First-principles data

Q: What does DFT-HSE06 give for Au on a lattice site (Au_Ge) in diamond-cubic germanium (at the measured lattice, charge 0, spin 1/2, about Cs symmetry, nucleus: Ge with 3 Ge at 2.43 to 2.48 Å and 1 Au at 2.48 Å, with the most spin, mean of 2 alike) (remark: sensitive to the k-mesh; rough, as it's sensitive to the k-mesh; the isotropic part lacks core polarization)?
A: The isotropic hyperfine coupling A_iso of the ⁷³Ge nucleus is -40.5 MHz and the b(⁷³Ge) (hyperfine tensor with A∥ = a + 2b) is -8.69 MHz.

Q: What does DD-PBE0 on HSE06 geometries give for a Co-for-Ge substitution (Co_Ge) in rutile germanium dioxide (space group P4_2/mnm, no. 136) (charge -2, spin 3/2, about D2h symmetry, nucleus: Ge with 6 O at 1.81 to 1.93 Å, 2.84 Å from the atom with the most spin, mean of 2 alike) (remark: the isotropic part lacks core polarization)?
A: The isotropic hyperfine coupling A_iso of the ⁷³Ge nucleus is 2.24 MHz and the b(⁷³Ge) (hyperfine tensor with A∥ = a + 2b) is -0.10 MHz.

Task: estimate the DD-PBE0 on HSE06 geometries result for Ni on Si's site in zinc-blende SiGe (space group F-43m) (an ordered alloy, charge +1, spin 1/2, about C3v symmetry, nucleus: Ge with 1 Ni at 2.31 Å and 3 Si at 2.41 Å, 2.31 Å from the atom with the most spin) (remark: sensitive to the k-mesh; rough, as it's sensitive to the k-mesh; the isotropic part lacks core polarization).
Answer: isotropic hyperfine coupling A_iso of the ⁷³Ge nucleus -58.7 MHz and b(⁷³Ge) (hyperfine tensor with A∥ = a + 2b) -8.54 MHz